r2SCAN+rVV10 with HSE06 band edges gives a missing selenium atom (v_Se) in ordered SrSe₀.₇₅S₀.₂₅ (R3̄m, rhombohedral) (Wyckoff 6c, x = 0, y = 0, z = 0.25, in the chemical potential limit that most favors the defect) (remark: further charges may be stable) a formation energy with Fermi level at valence band top (charge +2) of -3.48 eV, a formation energy with Fermi level at valence band top (charge +1) of -2.12 eV and a formation energy with Fermi level at valence band top (charge 0) of 0.46 eV.
r2SCAN+rVV10 with HSE06 band edges predicts that a nitrogen substitutional on selenium (N_Se) in Rb₄Th₂P₆Se₁₈ (P1̄, triclinic) (2i, frac. coords. 0.11 0.27 0.83, growth conditions minimizing the defect's E_form) has a formation energy with Fermi level at valence band top (charge +1) of 1.74 eV, a formation energy with Fermi level at valence band top (charge 0) of 1.82 eV and a formation energy with Fermi level at valence band top (charge -1) of 2.49 eV.
r2SCAN with HSE06 band edges predicts that a missing beryllium atom (v_Be) in ZnBeSi₂P₄ (I4̄, tetragonal) (in the growth limit that most favours this defect) (remark: further charges may be stable) has a formation energy with Fermi level at valence band top (charge +2) of 1.71 eV, a formation energy with Fermi level at valence band top (charge +1) of 2.43 eV, a formation energy with Fermi level at valence band top (charge 0) of 2.87 eV, a formation energy with Fermi level at valence band top (charge -1) of 3.19 eV and a formation energy with Fermi level at valence band top (charge -2) of 3.87 eV.
r2SCAN with HSE06 band edges gives a copper antisite on the calcium site (Cu_Ca) in CuCaP (P6₃/mmc, hexagonal) (in the growth limit that most favours this defect) a formation energy with Fermi level at valence band top (charge 0) of 0.86 eV and a formation energy with Fermi level at valence band top (charge -1) of 0.87 eV.
r2SCAN with HSE06 band edges gives a native arsenic interstitial (Asᵢ) in ordered Ga₀.₂₅Al₀.₇₅As (P4̄3m, cubic) (in the growth limit that most favours this defect) (remark: further charges may be stable) a formation energy with Fermi level at valence band top (charge +3) of 2.78 eV, a formation energy with Fermi level at valence band top (charge +2) of 2.65 eV, a formation energy with Fermi level at valence band top (charge +1) of 2.46 eV, a formation energy with Fermi level at valence band top (charge 0) of 3.63 eV and a formation energy with Fermi level at valence band top (charge -1) of 4.62 eV.
r2SCAN+rVV10 with HSE06 band edges predicts that a sulfur substitutional on oxygen (S_O) in C₂H₁₀N₂O₆P₂Zn₂ (P2₁/c, monoclinic) (Wyckoff position 4e at (0.01, 0.67, 0.5), chemical potentials fixed by the host's decomposition products) has a formation energy with Fermi level at valence band top (charge +1) of 1.79 eV, a formation energy with Fermi level at valence band top (charge 0) of 2.92 eV, a formation energy with Fermi level at valence band top (charge -1) of 8.81 eV and a formation energy with Fermi level at valence band top (charge -2) of 13.68 eV.
r2SCAN with HSE06 band edges predicts that S on F's site in ZnTiF6 (R-3) (in the growth that favours it most) (remark: further charges may be stable) has a formation energy with Fermi level at valence band top (charge +3) of -7.09 eV, a formation energy with Fermi level at valence band top (charge +2) of -3.58 eV, a formation energy with Fermi level at valence band top (charge +1) of -1.15 eV, a formation energy with Fermi level at valence band top (charge 0) of 2.31 eV and a formation energy with Fermi level at valence band top (charge -1) of 6.97 eV.
r2SCAN with HSE06 band edges predicts that a fluorine substitutional on sulfur (F_S) in HgCu₂SiSe₃S (Cm, monoclinic) (in the growth limit that most favours this defect) has a formation energy with Fermi level at valence band top (charge +1) of 0.55 eV, a formation energy with Fermi level at valence band top (charge 0) of 1.62 eV and a formation energy with Fermi level at valence band top (charge -1) of 2.73 eV.